Simulation summary

We ran LAK on r2SCAN geometries on an O atom (bonded to 2 In, 1 Ga and 1 Zn; 3.98 Å from the defect) at an O vacancy (charge +2; the missing O was bonded to 1 In and 2 Ga; nearest metals Ga at 2.1 Å, In at 2.2 Å, Ga at 2.4 Å, Zn at 3.0 Å and Ga at 3.0 Å) in amorphous InGaZnO4 generated with a cooling rate of 270 K/ps (remark: such values missed their lab check; a learned potential made the glass; includes a lasting rearrangement of the glass) and found that its C_Q (e²qQ/h) of ¹⁷O is 3.23 MHz.